First-principles data

Compound  Symmetry  Case  Functional  Remark  Result
Ni2Al3  P-3m1  Mn migration by the vacancy mechanism, on Al's site, paired with a vacancy of Al  optB86b-vdW on r²SCAN geometries  not checked against measurements  vacancy–solute binding energy, positive for attraction 0.04 eV
interstitial Mo in amorphous La2Si2O7  -  charge +5, mean over cells' lowest sites  r²SCAN  this method missed its lab check; a learned potential made the glass  shortest interatomic distance from Mo 1.71 angstrom
clean adatom-bearing Si(111)-2×2  -  band of the bend of SiH bonded to two Cl and Si (the lower in wavenumber of 2 such; one mode per cell) at the reacting site after the step SiH2Cl2(g) → SiHCl2* + H* (at an adatom and the nearest rest atom (bare Si and bare Si)), 1.5 nm² cell  rev-vdW-DF2  not checked against measurements; the product may have lower forms  IR intensity per cell with the field normal to the surface 100 km/mol
HfS2:Ta (space group P-3m1) with Ta substituting 4.17% of Hf, [Ta_Hf] = 6.2×10²⁰ cm⁻³  -  bulk layered crystal, periodic array of neutral dopants, at the undoped r2SCAN+rVV10 lattice, site symmetry -3m, no spin-orbit coupling  LAK on r²SCAN+rVV10 geometries  not checked against measurements; another form is close in energy, and other methods may prefer it; one dopant per cell can't show mixed charge states  no. of free carriers per dopant (host conduction or valence band) 0.00
reaction SiH3Cl* → SiH3* + Cl* on Si-terminated PtSi(011) (axes b < a < c) precovered with 3.8 CH3 per nm²  -  1.58 nm² cell  r²SCAN+rVV10//rev-vdW-DF2  not checked against measurements  ΔE_rxn (species adsorbed separately) -1.64 eV
Bi3SbTe6  R-3m  interstitial H, an ordered alloy  r²SCAN+rVV10 with HSE06 band edges  a lower state may be missing; this method missed its lab check  maximum stable charge state 1 e; minimum stable charge state -1 e
an O vacancy with added 2 H near the interface of amorphous HfO2 on amorphous SiO2  -  2.0 Å into the amorphous HfO2 from interface 1  HSE06  one site in one model; the passivant doesn't stay bonded at the defect; the defect moves or rebonds away from this site  net spin magnetic moment in charge state +4 0.00 μ_B
H interstitial near the Si(001) interface with SiO2  -  2.7 Å into the amorphous SiO2 from interface 1, bonded to 1 O at charge +1, bonded to 1 Si at charge -1  HSE06  one site in one model; a metastable level; this method missed its lab check; includes rebonding  offset ΔQ of the potential energy minima in the configuration coordinate diagram, 0/-1 5.1 amu^½ Å
the gas-phase ligand exchange YCl3 + Al(N(CH3)2)3 → Y(N(CH3)2)Cl2 + Al(N(CH3)2)2Cl  -  -  ωB97X-D3(BJ)  -  reaction entropy ΔSr (298 K, 1 bar) 25.2 J/(mol K); zero-point energy correction to the reaction enthalpy -0.9 kJ/mol
O-vacancy defect near the interface between SiO2 and Ge(001)  -  5.3 Å into the amorphous SiO2 from interface 2, at a site bonded to 2 Si  r²SCAN  one site in one model; one charge is only metastable; the same calculation in HSE06 missed its lab check  thermodynamic charge-state transition energy (+2/+1) from the top of the germanium valence band -0.93 eV; thermodynamic charge-state transition energy (+2/0) from the top of the germanium valence band -2.00 eV; thermodynamic charge-state transition energy (+1/0) from the top of the germanium valence band -3.07 eV
amorphous 5:1:3 indium-gallium-zinc oxide  -  O atom (neighbours Zn at 1.88 Å (which has 4 O), In at 2.05 Å (5 O), In at 2.09 Å (6 O); 3.1 Å from the defect) at interstitial H (charge -1; as H on metal; nearest metals In at 1.8 Å, In at 2.0 Å, Zn at 2.5 Å, Zn at 2.7 Å and In at 2.9 Å)  HSE06 ΔSCF on r²SCAN geometries  not checked against measurements; a learned potential made the glass; usually not the lowest form at this charge; without the cell's charged background, about 0.2 eV higher per unit of positive charge  O 1s core-level binding energy shift relative to the O average in the defect-free film -0.36 eV
Ti diffusion along the coincidence interface of Ir(111) with Ti-terminated TiN(111)  -  matched at 16:13 surface cells, rotated by 13.9°, TiN strained by 0.8% and 0.8%  PBEsol  the same calculation in r2SCAN missed its lab check; an idealized interface; metastable, as the host can rebuild around the defect  relative stability of the Ti_Ir–V_Ir pair (energy above the most stable Ti state there) 1.49 eV
6-layer MoS2 in AbA BcB AbA CaC AbA BcB stacking  -  sites lettered from the bottom, anions in capitals  HSE06 on r²SCAN+rVV10 geometries  not checked against measurements  calculated VBM–CBM gap 1.5 eV
the reaction MoO2F2* → MoO2F* + F* on Mo(110) precovered with 10.7 O per nm²  -  1.12 nm² cell  harmonic transition-state theory on r²SCAN+rVV10//rev-vdW-DF2  the same calculation in rev-vdW-DF2 missed its lab check on clean surfaces' barriers; the layer rearranges into a higher form than its reference, and a lower one may exist; the layer has a lower arrangement that the search missed  log10 kf(200 °C) in s⁻¹ 11.0; log10 kf(300 °C) in s⁻¹ 11.3; log10 kf(400 °C) in s⁻¹ 11.5
CH3CH(CH)N(ads) → CH3C(CH)N(ads) + H(ads) on CoSi2(110) with mixed Co/Si termination  -  -  harmonic transition-state theory on r²SCAN+rVV10//rev-vdW-DF2  the same calculation in rev-vdW-DF2 missed its lab check on barriers  log10 kf(200 °C) in s⁻¹ 8.0; log10 kf(300 °C) in s⁻¹ 9.0; log10 kf(400 °C) in s⁻¹ 9.7; log10 of the reverse rate constant in s⁻¹ at 300 °C, per site at unit coverages 5.9
bare Cu2O(111)  -  surface Cu atom (bonded to O, and to I of the adsorbate; 0.6 Å below the adsorbate-free surface's top heavy atom; one of 2 alike) beside reacted SiH2I2 (split into H2ISi (on Cu and O) and I (on Cu)), coverage 0.81 per nm²  PBEsol ΔSCF on r²SCAN+rVV10 geometries  its lab check passed, but had no case like this; another termination may be more stable; the surface is metastable, as it has a lower form; includes a rearrangement of the slab; other products may be lower; less sure for a transition metal in a compound  Cu 2p3/2 chemical shift referenced to the substrate's own Cu 2p3/2 line 0.40 eV
HfZrO4  No. 4  Sc on the Zr site, an ordered alloy  r²SCAN  -  QTAIM charge of the Sc atom with the defect in the +1 charge state 2.11 e; QTAIM charge of the Sc atom with the defect in the -1 charge state 2.14 e
Ge  -  defect pair of substitutional B and a Ge vacancy, net spin 1 μB at charge 0 and 0 μB at charge -1  HSE06 + one-dimensional multiphonon theory  the spin is unsure; the pair isn't bound at some charges; from an extrapolated curve; near or past the s-wave limit, so it only shows fast capture; such values missed their lab check badly, and real capture can be far faster  σp (direct multiphonon, 300 K, q = -1) 4.5e-13 cm²; σp (direct multiphonon, 150 K, q = -1) 8.5e-13 cm²; σp (direct multiphonon, 450 K, q = -1) 2.8e-13 cm²; hole trapping coefficient at room temperature via direct multiphonon emission, trap charge state -1 prior to capture 8.4e-06 cm³/s; thermal activation energy of σp near 300 K, hole capture by the defect in charge state -1 -0.03 eV
amorphous InGaZnO4  -  O atom (bonded to 2 In, 1 Ga and 1 Zn; 2.80 Å from the defect) at an O vacancy holding one H (charge -1; as H on metal; the missing O was bonded to 3 In; nearest metals In at 1.7 Å, In at 1.8 Å, In at 2.2 Å, Zn at 3.1 Å and In at 3.2 Å)  HSE06 on r²SCAN geometries  such values missed their lab check; a learned potential made the glass; it may ionize in a larger cell; metals trap two of the electrons, and in HSE06 such forms are almost never as stable as charge +1  electric quadrupole coupling constant C_Q of the O-17 nucleus -2.06 MHz
ZnO  -  defect pair of Cu on the Zn site and Si on the Zn site, charge +2, spin 1/2, about C1 symmetry, nucleus: O with 1 Si at 1.64 Å and 2 Zn at 2.07 to 2.09 Å, 2.51 Å from the atom with the most spin  r²SCAN on HSE06 geometries  in a test radical the isotropic part was over 25% off the all-electron value  isotropic part of the ¹⁷O hyperfine tensor 3.75 MHz; uniaxial hyperfine constant b of the oxygen-17 nucleus (A∥ = a + 2b) -0.20 MHz
corundum (Al2O3)  -  defect pair of Hf on the Al site and the Al vacancy, charge +1, spin 3/2, about C1 symmetry, nucleus: Hf with 6 O at 1.92 to 2.25 Å, part of the defect, 4.34 Å from the atom with the most spin  HSE06  the ground state is unsure; the isotropic part lacks core polarization  hafnium-177 hyperfine interaction tensor eigenvalue closest to zero -0.35 MHz; intermediate-magnitude principal value of the ¹⁷⁷Hf hyperfine tensor -0.49 MHz; hafnium-177 hyperfine interaction tensor eigenvalue farthest from zero -0.59 MHz
Br-covered Ag(111) at a coverage of 13.9 Br atoms/nm², starting from the clean surface  -  removal of one surface atom as Ag(g), 0.86 nm² cell  rev-vdW-DF2//r²SCAN+rVV10  not checked against measurements; a rebuilt layer, which a real surface needn't reach; an upper bound  lowest removal energy found among the sites, with any ligands supplied by the surface 2.67 eV
reaction AlH3(N(CH3)3)* → AlH2(N(CH3)3)* + H* on Ru(0001) precovered with 3.1 Me-amd per nm²  -  1.59 nm² cell, Me-amd: N,N'-dimethylacetamidinate  harmonic transition-state theory on rev-vdW-DF2  this method missed its lab check on clean surfaces' barriers; may be too fast, as any rise to the separated fragments isn't counted  log10 kf(200 °C) in s⁻¹ 12.2; log10 kf(300 °C) in s⁻¹ 12.4; log10 kf(400 °C) in s⁻¹ 12.6; log10 of the reactive sticking probability at 300 °C, assuming no blocking by the layer 0.0
P21/c monoclinic phase of HfO2 with Er dopants at 6.25% of cation sites and charge-neutralizing O vacancies at 1.56% of sites  -  clamped to the polar phase's (111) plane at 0% biaxial strain, in its own lowest orientation, one quasi-random Hf30Er2O63 cell  r²SCAN+rVV10  the monoclinic phase is strongly distorted  mean bond length of oxygen atoms 2.123 angstrom
acetic acid adsorbed on bare tetragonal W2N(001), of the β-Mo2N type  -  coverage 0.68 per nm², intact  r²SCAN+rVV10  the surface is metastable, as it has a lower form; at best metastable, as a reacted form is lower in r2SCAN+rVV10  adsorbate charge state from Bader charge analysis (net charge, electron gain negative) -1.06 e; work function change upon adsorption -0.11 eV
gas-phase oxidative addition of H2O to Mo(CH2CHCHCH2)2 to form MoH(CH2CHCHCH2)2(OH)  -  -  transition-state theory with Eckart tunneling on ωB97M-V//ωB97X-D3(BJ)  this method missed its lab check on rates; needs a change of spin, so may be far slower; another path, which needs no crossing of spins, may set the rate; may be far slower at low pressure  log10 k (k in cm³ molecule⁻¹ s⁻¹, 100 °C, singlet path, high-pressure limit) -23.5; log10 k (k in cm³ molecule⁻¹ s⁻¹, 200 °C, singlet path, high-pressure limit) -21.7; log10 k (k in cm³ molecule⁻¹ s⁻¹, 300 °C, singlet path, high-pressure limit) -20.4; log10 k (k in cm³ molecule⁻¹ s⁻¹, 400 °C, singlet path, high-pressure limit) -19.5
the gas-phase abstraction Cu(P(CH3)3)(acac) + CH3 → Cu(P(CH2)(CH3)2)(acac) + CH4  -  acac: acetylacetonate  transition-state theory with Eckart tunneling on r²SCAN-D4//ωB97X-D3(BJ)  not checked against measurements  log₁₀[k∞(100 °C)/(cm³ molec⁻¹ s⁻¹)] -17.4; log₁₀[k∞(200 °C)/(cm³ molec⁻¹ s⁻¹)] -16.7; log₁₀[k∞(300 °C)/(cm³ molec⁻¹ s⁻¹)] -16.2; log₁₀[k∞(400 °C)/(cm³ molec⁻¹ s⁻¹)] -15.8
4H-SiC  P63mc  S on C's site next to interstitial C, 4H polytype, charge +1, spin 1/2, on the hexagonal site of C, about C1 symmetry, nucleus: C with 1 C at 1.42 Å and 3 Si at 1.81 to 1.87 Å, 1.42 Å from the atom with the most spin  r²SCAN on HSE06 geometries  in a test radical the isotropic part was over 25% off the all-electron value  isotropic HFCC for ¹³C -0.17 MHz; dipolar ¹³C hyperfine coupling constant T (A∥ = a_iso + 2T) 8.18 MHz
amorphous ternary oxide containing gallium and zinc in a mole ratio of 1 to 2  -  Zn atom (bonded to 4 O; 3.63 Å from the defect) at an O vacancy holding two H (charge +2; as one H on metal and a hydroxyl; the missing O was bonded to 2 Ga and 1 Zn; nearest metals Ga at 1.9 Å, Ga at 1.9 Å, Ga at 2.9 Å, Zn at 3.0 Å and Zn at 3.3 Å)  LAK on r²SCAN geometries  such values missed their lab check; a learned potential made the glass  nuclear quadrupole coupling constant C_Q of ⁶⁷Zn 31.8 MHz
gaseous BCl2(dmae)  -  name: dichloro(2-dimethylaminoethoxy)borane  binary-encounter-Bethe (BEB) theory on G0W0 levels//ωB97X-D3(BJ)  not checked against measurements  total electron-impact ionization cross section Q_ion(100 eV) 23.0 Å²; total electron-impact ionization cross section Q_ion(200 eV) 18.3 Å²; total electron-impact ionization cross section Q_ion(500 eV) 10.7 Å²; total electron-impact ionization cross section Q_ion(1000 eV) 6.50 Å²
corundum-type Ga2O3  -  P on the O site, charge -1  PBEsol (partly with r²SCAN force constants) + T-matrix  not checked against measurements; the defect's scattering is probably a little low; a charged defect's resonance can depend on the cell's size  lowest phonon scattering resonance frequency (sharp or broad) from phase-shift analysis 2.4 THz
oxygen vacancy with adjacent nitrogen substitution (2 N for 2 O) close to the interface of amorphous SiO2 on amorphous InGaZnO4 (model 2)  -  1.3 Å into the amorphous InGaZnO4 from interface 2  HSE06  one site in one model; one charge is only metastable; the glass itself may hold the carrier; a nearby site is lower; a lower state of another sort isn't counted; the defect moves or rebonds away from this site; includes a wider rearrangement of the stack; this method missed its lab check  (+3/+2) charge transition level above the a-InGaZnO4 VBM 2.88 eV